DFT results

According to r2SCAN+rVV10, CuAlI₄ (copper aluminum iodide) [I-4] has an E_f of -0.58 eV atom⁻¹.

According to r2SCAN, Th₃Si₃PH₂ [P-62m] has an E_f of -0.71 eV atom⁻¹.

At the r2SCAN level, Sc₂Fe₃Si₅ (scandium iron silicide) [P4/mnc] shows an E_f of -0.55 eV atom⁻¹.

At the r2SCAN level, Pd3Sb [Fm-3m] shows an E_f of -0.36 eV atom⁻¹.

According to r2SCAN, ZrTa5C3 [P31m] has an E_f of -0.67 eV atom⁻¹.

According to HSE06, Pb5Ta4O15 [R-3m] has an E_f of -2.14 eV atom⁻¹.

At the r2SCAN+rVV10 level, LiInBi₂ intermetallic [P4/mmm] shows an E_f of -0.14 eV atom⁻¹.

At the r2SCAN level, SrGa₂S₄ (strontium gallium sulfide) [I-4] shows an E_f of -1.32 eV atom⁻¹.